Computed values

PBEsol ΔSCF on r2SCAN geometries run on beta-Ga2O3 (C2/m), C on O's site next to Ti on Ga's site, charge -1, on the O site with 4 Ga at 1.87 to 2.07 Å and the Ga site with 6 O at 1.94 to 2.07 Å, atom: Ti with 5 O at 1.91 to 2.22 Å and 1 C at 1.93 Å, part of the defect (remark: such values missed their lab check, which had only other elements; less sure, as charge may have moved towards the hole) finished: ΔEB(Ti 2p) relative to Ti_Ga (q = +1) = -2.32 eV